First-principles data

Au3Ag2In2 [C2/m], (001) surface, 13.2 Å film; DFT (PBEsol); mean distance to the nearest neighbour: 2.816 Å; distance between the film's outermost nuclei: 11.66 Å; shortest distance between two atoms: 2.756 Å
AgMnZn(100) slab [P4/nmm], film 4.2 angstroms in thickness; DFT (PBEsol) (remark: doubtful: the cell's symmetry or starting geometry may have kept it from a lower structure); mean distance to the nearest neighbour: 2.407 Å; distance between the film's outermost nuclei: 3.238 Å; shortest distance between two atoms: 1.849 Å
wolframite-type GaNbO$_4$(010) slab, film 11.1 angstroms in thickness; hybrid DFT (HSE06); mean distance to the nearest neighbour: 1.880 Å; distance between the film's outermost nuclei: 9.934 Å; shortest distance between two atoms: 1.850 Å
BaIrGeO6 [P312], (11-20) surface, 10.2 Å film; DFT (r2SCAN) (remark: not the ground state); mean distance to the nearest neighbour: 1.924 Å; distance between the film's outermost nuclei: 10.29 Å; shortest distance between two atoms: 1.695 Å